{"formula": "the transition state for diffusion of N into the Al-terminated Al3Ta(110) surface", "case": "1.4 N atoms/nm², between its most stable site up to 2.15 Å deep and that 2.15 to 5 Å deep", "xc": "rev-vdW-DF2", "z(N) − z(top atoms of clean surface) [Å]": -2.66, "distance from the nitrogen atom to its nearest aluminum neighbor [Å]": 1.80, "distance from the nitrogen atom to its nearest tantalum neighbor [Å]": 2.14, "partial charge on N from Bader analysis [e]": -2.20}
{"formula": "the transition state for diffusion of N into the stepped Rh(211) surface", "case": "the most weakly bound atom of an adsorbed layer of 5.6 N atoms/nm² (4 per cell), with the others left on the surface, between its most stable site up to 2.15 Å deep and that 2.15 to 4.3 Å deep", "xc": "rev-vdW-DF2", "z(N) − z(top atoms of clean surface) [Å]": -3.30, "distance from the nitrogen atom to its nearest rhodium neighbor [Å]": 1.82, "distance between N and its nearest N neighbour in the adsorbed layer [Å]": 4.27, "partial charge on N from Bader analysis [e]": -0.75}
{"formula": "N penetration TS at TiSi(210) (Si/Ti-terminated)", "case": "axes b < c < a, the most weakly bound atom of an adsorbed layer of 10.3 N atoms/nm² (10 per cell), with the others left on the surface, between its most stable site up to 2.15 Å deep and that 2.15 to 4.3 Å deep", "xc": "rev-vdW-DF2", "remark": "the layer reconstructs the surface, and other reconstructions may be lower", "z(N) − z(top atoms of clean surface) [Å]": -3.69, "distance from the nitrogen atom to its nearest silicon neighbor [Å]": 1.72, "distance from the nitrogen atom to its nearest titanium neighbor [Å]": 1.92, "distance between N and its nearest N neighbour in the adsorbed layer [Å]": 4.68, "partial charge on N from Bader analysis [e]": -1.81}